DFT results

Q: What does r²SCAN on HSE06 geometries give for Ni on Ga's site in wurtzite GaN [P63mc] (charge 0, spin 3/2, about C3v symmetry, nucleus: Ga with 4 N at 1.94 to 1.95 Å, 3.18 Å from the atom with the most spin, mean of 6 alike) (remark: the isotropic part lacks core polarization; in a test radical the isotropic part was over 25% off the all-electron value)?
A: The isotropic hyperfine parameter a(⁶⁹Ga) is -4.09 MHz and the Ga-69 dipolar hyperfine constant A$_{dip}$ (A∥ = A$_{iso}$ + 2A_dip) is 0.92 MHz.